clean (010)-oriented NiSi surface (Pnma convention, b shorter than a and c), intact adsorbed SiMe3(NHSiMe3), adsorbed at a surface density of 0.44 × 10¹⁴ per cm² | r2SCAN on r2SCAN+rVV10 geometries (remark: the thin slab distorts; the surface is metastable, as it has a lower form; at best metastable, as a reacted form is lower) | work function Φ of the adsorbate/substrate system 3.76 eV
pristine copper (111) substrate, intact adsorbed Ge(NMe2)4, adsorbed at a surface density of 1.14 × 10¹⁴ per cm² | r2SCAN on r2SCAN+rVV10 geometries | work function Φ of the adsorbate/substrate system 2.95 eV
pristine tungsten (110) substrate, intact adsorbed AlMe2Cl, adsorbed at a surface density of 0.88 × 10¹⁴ per cm² | r2SCAN on r2SCAN+rVV10 geometries (remark: at best metastable, as a reacted form is lower) | work function Φ of the adsorbate/substrate system 4.59 eV
pristine molybdenum (110) substrate, reacted AlMeCl2 (split into CH3Al (on Mo) and 2 × Cl (on Mo)), adsorbed at a surface density of 0.89 × 10¹⁴ per cm² | r2SCAN on r2SCAN+rVV10 geometries (remark: other products may be lower) | work function Φ of the adsorbate/substrate system 4.46 eV
pristine cobalt (0001) substrate, adsorbed product of the step NH3 → NH2* + H* (NH3 dissociates at a bond to H), adsorbed at a surface density of 1.19 × 10¹⁴ per cm² | r2SCAN on r2SCAN+rVV10 geometries (remark: the product may have lower forms) | work function Φ of the adsorbate/substrate system 4.50 eV
distorted form of the adsorbate-free c-TaN(100) surface, intact adsorbed dicobalt hexacarbonyl tert-butylacetylene, adsorbed at a surface density of 0.65 × 10¹⁴ per cm² | r2SCAN on r2SCAN+rVV10 geometries (remark: the thin slab distorts; the surface is metastable, as it has a lower form; a lower magnetic state wasn't used; partly dissociated, with a bond stretched by over 18%) | work function Φ of the adsorbate/substrate system 4.27 eV
pristine iridium (111) substrate, intact adsorbed tBuNH2, adsorbed at a surface density of 0.98 × 10¹⁴ per cm² | r2SCAN on r2SCAN+rVV10 geometries | work function Φ of the adsorbate/substrate system 4.12 eV
Ru(0001)-(2×2) with 0.25 ML of O in hcp sites, reacted WCl6 (split into Cl4W (on O and Ru) and 2 × Cl (on Ru)), adsorbed at a surface density of 0.99 × 10¹⁴ per cm² | r2SCAN on r2SCAN+rVV10 geometries (remark: other products may be lower) | work function Φ of the adsorbate/substrate system 5.60 eV
bare, unpassivated (100) TiN, adsorbed product of the step Zr(NMe2)4 → Zr(NMe2)3* + NMe2*, adsorbed at a surface density of 0.86 × 10¹⁴ per cm² | r2SCAN on r2SCAN+rVV10 geometries (remark: the program warned about the relaxation's electronic state; the product may have lower forms) | work function Φ of the adsorbate/substrate system 2.28 eV
pristine aluminum (111) substrate, adsorbed product of the step B2H6 → H* + B2H5* (B2H6 dissociates at its B-H bond), adsorbed at a surface density of 0.91 × 10¹⁴ per cm² | r2SCAN on r2SCAN+rVV10 geometries (remark: the product may have lower forms) | work function Φ of the adsorbate/substrate system 4.25 eV